DFT results

When a gain peak (mostly the Si-H stretch of SiH3 bonded to C) in the infrared difference spectrum (after less before, reacting groups only, field normal to the surface, 20 cm-1 line width) of the step Si2H6(g) → SiH3* + SiH3* (at the two atoms of one dimer (bare Si and bare C)) on otherwise H-covered Si(001)-2×1 (2.4 nm² cell) is calculated with r2SCAN+rVV10 (remark: not checked against measurements; the product may have lower forms), the gain in integrated IR intensity per cell, taken as that of one line of matching height is 41 km/mol.